Computed values

low-density non-crystalline InGaZnO4 (mass density 5.53 g/cm³), In atom (with a share of the trapped electrons; neighbours O at 2.11, 2.17, 2.21 and 2.54 Å; nearest metal Zn at 2.73 Å; 1.75 Å from the defect) at an O vacancy holding one H (charge -1; as H on metal; the missing O was bonded to 3 In and 1 Ga; nearest metals Zn at 1.4 Å, In at 1.8 Å, In at 2.3 Å, Ga at 3.0 Å and Ga at 3.5 Å) by HSE06 on r2SCAN geometries (remark: such values missed their lab check, which had only other elements; a learned potential made the glass; metals trap two of the electrons, and in HSE06 such forms are almost never as stable as charge +1; includes a lasting rearrangement of the glass) -> QCC C_Q for In-115 -306 MHz, EFG asymmetry parameter η 0.31